{"compound": "trigonal InGa₂AsSb₂", "space_group": "P3m1", "system": "(11-20) slab, 6.6 Å film", "method": "r2SCAN+D4", "theoretical band gap Eg [eV]": 0.53}
{"compound": "rock-salt lithium chloride", "space_group": "Fm-3m", "system": "(110) slab, 14.3 Å film", "method": "PBE+D3", "conduction band minimum below the vacuum level [eV]": 1.58}